First-principles data

## Y₃Ru₂Zn (P4/mmm)
HSE results
density of states within about 0.2 eV of the Fermi level: 0.532 states/eV per atom

## KLiCrO4 (I-4), (100) surface, 11.0 Å film
HSE12s results
theoretical band gap: 4.38 eV

## Zr₂NbSe₆, nanosheet
rev-vdW-DF2 results
work function: 5.21 eV

## Ta₅Nb₇ (Cmmm), neutral Nb_Ta (site 2 of 3), Nb-rich environment, 24 atoms per supercell
r²SCAN results
formation energy: 0.00 eV

## In₆Sn (112̄0) (R3̄), film thickness 14.0 Å
MGGAC results
work function: 4.10 eV

## Ag₃Zn₃Al (P6₃/m), neutral Al_Zn, 28 atoms/cell
HISS results
density of states within about 0.4 eV of the Fermi level: 0.206 states/eV per atom

## beta-BiI (C2/m), neutral I vacancy (site 1 of 2), 24-atom cell
HSEsol results
net spin moment of the cell: 1 μB
largest spin moment on one atom: 0.170 μB

## Ir₂MnTe₆ (010) (C2/m), film thickness 5.9 Å
GGA-PBEsol results
surface energy: 1.01 J/m²

## Au3In4 (I-43d), Cu substituting for Au, 1 in 12
HISS results
remark: doubtful
density of states within about 0.4 eV of the Fermi level: 0.233 states/eV per atom

## Sn₄OF₆ (010) (P2₁2₁2₁), film thickness 10.7 Å
LAK results
remark: doubtful: it includes the strain energy of another functional's geometry
surface energy: 0.16 J/m²

## V₃SnO₈ (P2), neutral Va_O (site 3 of 4), relative to the pure elements, supercell of 24 atoms
BLYP results
remark: doubtful: it includes the strain energy of another functional's geometry
formation energy: 4.35 eV

## Cr₂Si₂O₇ (C2/m), neutral Va_Si, 33 atoms/cell
HSE results
remark: not the ground state; doubtful: a reported test of magnetic order or of stability may not show what is said of it
net spin moment of the cell: 14 μB